Computed values

TaNbWZn in #139 by optB88-vdW → DOS within ~0.4 eV of E_F 0.531 states/eV per atom
ScTi in P-3m1, 4 + 4 superlattice by LDA → DOS within ~0.4 eV of E_F 1.470 states/eV per atom, largest local magnetic moment (spin contribution) 0.000 μB